Q: What does r2SCAN + SOC give for AgAl3As2Te2 [P-4m2] (remark: The undoped crystal's own electrons and holes change the coefficient by 10 μV/K or more up to 10¹⁸ per cm³ at 900 K, and the second set's often at heavier doping and lower temperature too. Those values hang on the gap, and on giving electrons and holes the same relaxation time. r2SCAN usually makes a gap too narrow. HSE06 gives these bands a gap of 1.46 eV)?
A: The intrinsic thermopower at 600 K with a scattering rate proportional to the density of states is -890 uV/K and the intrinsic thermopower at 900 K with a scattering rate proportional to the density of states is -586 uV/K.

Q: What does r2SCAN+rVV10 and r2SCAN give for C<sub>7</sub>H<sub>5</sub>KO<sub>5</sub>S [No. 2]?
A: The frequency of the strongest IR mode is 3077 cm⁻¹, the absolute infrared intensity of the most intense band is 3926 km/mol, the total IR intensity is 9071 km/mol and the max. polar LO freq. is 3211 cm⁻¹.